{"compound": "TiI₄/TiSi(210) (Si termination, lattice parameters b < c < a)", "method": "optB88-vdW//rev-vdW-DF2", "remark": "the same calculation in rev-vdW-DF2 missed its lab check", "binding energy to the surface (negative if bound) [eV]": -3.03, "E_form (ref. Ti(s), HI(g), H₂(g)) [eV]": -7.77}
{"compound": "adsorbed H₂ on Ru(101̄5) (cyclopentadienyl precoverage 2.4 nm⁻²)", "system": "1.69 nm² cell", "method": "optB88-vdW//rev-vdW-DF2", "remark": "the same calculation in rev-vdW-DF2 missed its lab check on clean surfaces; the search may have missed a lower arrangement of the layer", "binding energy to the surface (negative if bound) [eV]": -0.48}
{"compound": "adsorbed SiCl₄ on TMS-capped α-cristobalite SiO₂(101), 2.4 O-TMS/nm² and 2.4 OH/nm²", "system": "coverage 0.61 per nm², intact", "method": "r²SCAN+rVV10", "remark": "not checked against measurements; distant slab atoms move, so it may depend on the cell's size; one of several forms of this termination", "ΔE_ads (negative means binding) [eV]": -0.37}
{"compound": "MoO₂ on Si-terminated tetragonal MoSi₂(112) in the presence of preadsorbed oxygen (12.1 × 10¹⁴ atoms/cm²)", "system": "1.24 nm² cell", "method": "optB88-vdW//rev-vdW-DF2", "remark": "the same calculation in rev-vdW-DF2 missed its lab check on clean surfaces; the surface itself rearranges; the layer rearranges into a higher form than its reference, and a lower one may exist; the layer has a lower arrangement that the search missed; may include a further rebuilding of the surface", "binding energy to the surface (negative if bound) [eV]": -4.32, "change in adsorption energy relative to the clean surface (positive = weaker binding) [eV]": 1.66}
{"compound": "ZnEt2 adsorbed on hydroxylated monoclinic HfO2(001), with 7.6 bridging OH per nm²", "system": "coverage 0.95 per nm², intact", "method": "HSE06-D3//r²SCAN+rVV10", "remark": "not checked against measurements", "ΔE_ads (negative means binding) [eV]": -1.20}
{"compound": "HNMe2 adsorbed on diamond(100)-(2×1), with one H on each dimer atom", "system": "coverage 0.99 per nm², intact", "method": "ωB97M-V//r²SCAN+rVV10", "remark": "not checked against measurements", "ΔE_ads (negative means binding) [eV]": -0.35}
{"compound": "tricarbonyl(1,3-cyclohexadiene)ruthenium adsorbed on β-Si3N4(0001) with 6.0 F and 6.0 NH per nm²", "system": "coverage 0.67 per nm², intact", "method": "r²SCAN+rVV10", "remark": "not checked against measurements", "ΔE_ads (negative means binding) [eV]": -0.67}
{"compound": "NH2 adsorbed on 4H-SiC(0001), with one H on each top Si atom", "system": "coverage 1.02 per nm², intact", "method": "r²SCAN+rVV10", "remark": "not checked against measurements; at best metastable, as a reacted form is lower in r2SCAN+rVV10", "ΔE_ads (negative means binding) [eV]": -0.12}